DFT results

[DFT (PBE)] MoAl (R3̄m), same cell size and shape as TiAl: mean distance to the nearest neighbour = 2.867 Å, mean distance from the Mo site to its 12 nearest neighbours = 2.875 Å
[GFN1-xTB (tight binding)] GeSi₃C (R3m), biaxially strained by +3.6% in the (0001) plane: density of states within about 0.2 eV of the Fermi level = 0.079 states/eV per atom, energy relative to the unstrained cell = 25.14 meV/atom, mean in-plane stress, positive in tension = 6.168 GPa
[AM05] W₃O₈ (Cmmm), biaxially strained by +1.5% in the (001) plane (remark: doubtful): density of states within about 0.4 eV of the Fermi level = 0.325 states/eV per atom
[DFT-LDA] TaWRe (Amm2) (remark: doubtful: it includes the strain energy of another functional's geometry): energy of formation = -0.11 eV per atom